[r2SCAN+rVV10 with HSE06 band edges] AgHg2AlTe4 in I-42m, Hg vacancy: (0/2-) charge transition level above the VBM = 0.19 eV, (0/2-) charge transition level below the CBM = 0.78 eV
[HSE06] zinc-blende SiGe, vacancy–vacancy complex (V_{Ge}–V_{Si}), ordered alloy (remark: v_Ge–v_Si can rearrange into a lower defect): (-/2-) charge transition level above the VBM = 0.67 eV, (-/2-) charge transition level below the CBM = 0.43 eV, (2-/3-) charge transition level above the VBM = 1.04 eV, (2-/3-) charge transition level below the CBM = 0.06 eV
[r2SCAN] Ti2GeC MAX phase, (10-10)-oriented surface, Ge (out of Ti2Ge) termination above 2 Ti (out of Ti2Ge) and 2 C: mean of the two principal surface stresses (tension positive) = 1.9 N/m
[r2SCAN] Pd5CdP in P4/mmm, (101)-oriented surface, half a layer of Pd termination above Pd and Pd: mean of the two principal surface stresses (tension positive) = 1.3 N/m
[r2SCAN+rVV10] Cu2HgSnTe2Se2 in C2, (110) surface, ending in half a plane of Se over Hg: E_vac − E_F = 4.8 eV
[HSE06] Mo(S0.3715Se0.6285)2 in R3m, disordered solid solution: conduction band edge near k = (0.33, 0.34, 0.5) relative to the VBM = 1.50 eV, conduction band edge near k = (0.33, 0.33, 0) relative to the VBM = 1.51 eV
[HSE06] alpha-alumina in R-3c, C–Y complex (C_{Al}–Y_{Al}): binding energy (> 0 is attractive) for C_{Al}^{2+} + Y_{Al}^{0} -> (C_{Al}-Y_{Al})^{2+} = 0.71 eV, binding energy (> 0 is attractive) for C_{Al}^{+} + Y_{Al}^{0} -> (C_{Al}-Y_{Al})^{+} = 0.51 eV, binding energy (> 0 is attractive) for C_{Al}^{0} + Y_{Al}^{0} -> (C_{Al}-Y_{Al})^{0} = 0.58 eV, binding energy (> 0 is attractive) for C_{Al}^{-} + Y_{Al}^{0} -> (C_{Al}-Y_{Al})^{-} = 0.72 eV
[r2SCAN] DyPdIn in P-62m, (10-10)-oriented surface, half a layer of DyPdIn termination above In: shift of the outer Pd atoms toward the vacuum, relative to the slab midplane = -0.27 Å, shift of the outer In atoms toward the vacuum, relative to the slab midplane = 0.13 Å, shift of the outer Dy atoms toward the vacuum, relative to the slab midplane = -0.34 Å